First-principles data

Sn2GeN4 in I-42d was studied in PBEsol (remark: doubtful: the cell and its end members may not have kept one structure), where its Sn3N4–Ge3N4 mixing energy (I-43d endmembers as reference) equals -5.830 meV/atom.